Formula & Symmetry & Case & Method & Remark & Result \\
\hline
amorphous ternary oxide containing indium and zinc in a mole ratio of 5 to 1 & - & In atom (neighbours O at 2.07, 2.14, 2.15, 2.15 and 2.19 Å; nearest metal Zn at 3.02 Å; 2.54 Å from the defect) at an O vacancy (charge +2; the missing O was bonded to 2 In and 1 Zn; nearest metals Zn at 2.1 Å, In at 2.5 Å, In at 2.5 Å, Zn at 2.6 Å and In at 3.4 Å) & LAK ΔSCF on r²SCAN geometries & not checked against measurements; a learned potential made the glass; without the cell's charged background, about 0.2 eV higher per unit of positive charge & ΔBE(In 3d) relative to the In mean in the defect-free film -0.05 eV \\
amorphous ternary oxide containing indium and gallium in a mole ratio of 2 to 1 & - & In atom (with a share of the trapped electrons; neighbours O at 2.06, 2.11 and 2.13 Å; nearest metal Ga at 2.64 Å; 5.34 Å from the defect) at interstitial H (charge -1; as a hydroxyl; nearest metals In at 2.5 Å, In at 2.7 Å, In at 2.7 Å, In at 2.7 Å and In at 2.8 Å) & HSE06 ΔSCF on r²SCAN geometries & not checked against measurements; a learned potential made the glass; metals trap two of the electrons, and in HSE06 such forms are almost never as stable as charge +1; includes a lasting rearrangement of the glass; without the cell's charged background, about 0.2 eV higher per unit of positive charge & ΔBE(In 3d) relative to the In mean in the defect-free film -0.01 eV \\
amorphous ternary oxide containing indium and gallium in a mole ratio of 1 to 2 & - & In atom (neighbours O at 2.06, 2.12, 2.14, 2.21 and 2.29 Å; nearest metal In at 3.12 Å; 2.2 Å from the defect) at an O vacancy (charge +2; the missing O was bonded to 2 In and 1 Ga; nearest metals In at 2.2 Å, In at 2.3 Å, Ga at 2.8 Å, Ga at 3.3 Å and Ga at 3.5 Å) & LAK ΔSCF on r²SCAN geometries & not checked against measurements; a learned potential made the glass; includes a lasting rearrangement of the glass; without the cell's charged background, about 0.2 eV higher per unit of positive charge & ΔBE(In 3d) relative to the In mean in the defect-free film 0.59 eV \\
amorphous 2:3:1 indium-gallium-zinc oxide & - & In atom (with a share of the trapped electrons; neighbours O at 2.12, 2.18, 2.21 and 2.23 Å; nearest metal Ga at 2.61 Å; 1.56 Å from the defect) at an O vacancy with one H 4.2 Å away (charge -1; as H on metal; the missing O was bonded to 2 In and 2 Ga; the metals nearest to the vacant site are In at 1.6 Å, Zn at 1.8 Å, Ga at 1.9 Å, Ga at 3.1 Å and Ga at 3.6 Å) & LAK ΔSCF on r²SCAN geometries & not checked against measurements; a learned potential made the glass; it may ionize in a larger cell; metals trap two of the electrons, and in HSE06 such forms are almost never as stable as charge +1; without the cell's charged background, about 0.2 eV higher per unit of positive charge & ΔBE(In 3d) relative to the In mean in the defect-free film -0.66 eV \\
beta-Ga2O3 & C2/m & F–In complex (FO–InGa), charge +1, on the Ga site with 6 O at 1.94 to 2.07 Å and the O site with 3 Ga at 1.84 to 1.94 Å, atom: In with 5 O at 2.05 to 2.17 Å and 1 F at 2.23 Å, part of the defect & PBEsol ΔSCF on r²SCAN geometries & such values missed their lab check, which had only other elements & In 3d core-level binding energy shift relative to substitutional In on the Ga site in charge state 0 0.75 eV \\
amorphous 2:1:3 indium-gallium-zinc oxide & - & In atom (neighbours O at 2.18, 2.20, 2.21, 2.23 and 2.33 Å; H at 1.89 Å; nearest metal Zn at 2.99 Å; 1.89 Å from the defect) at an O vacancy holding one H (charge +1; as H on metal; the missing O was bonded to 3 In; nearest metals In at 2.1 Å, In at 2.2 Å, In at 2.6 Å, Ga at 2.7 Å and Ga at 3.2 Å) & r²SCAN ΔSCF & not checked against measurements; a learned potential made the glass; without the cell's charged background, about 0.2 eV higher per unit of positive charge & ΔBE(In 3d) relative to the In mean in the defect-free film 0.28 eV \\
amorphous 4:1:1 indium-gallium-zinc oxide & - & In atom (with a share of the trapped electrons; neighbours O at 2.10, 2.14 and 2.41 Å; nearest metal Zn at 2.80 Å; 1.52 Å from the defect) at an O vacancy (charge 0; the missing O was bonded to 3 In and 2 Zn; nearest metals In at 1.5 Å, In at 2.3 Å, In at 2.4 Å, Zn at 2.4 Å and Zn at 2.5 Å) & LAK ΔSCF on r²SCAN geometries & not checked against measurements; a learned potential made the glass & ΔBE(In 3d) relative to the In mean in the defect-free film 0.11 eV \\
amorphous HfO2 on amorphous In3GaZn2O8 & - & In atom (bonded to 5 O at 2.04 to 2.34 Å; 2.2 Å from the defect's centre; 3.1 Å into the amorphous In3GaZn2O8 from the interface) at an O vacancy (charge +2; 4.0 Å into the amorphous In3GaZn2O8 from the interface) in a stack & r²SCAN ΔSCF on HSE06 geometries & atoms' shifts narrowly missed their lab check; one small model of the interface; atoms move off their sites; the defect has rebonded away from its first site & core-level shift (CLS) of In 3d from its mean binding energy inside the pristine (defect-free) amorphous In3GaZn2O8 0.83 eV \\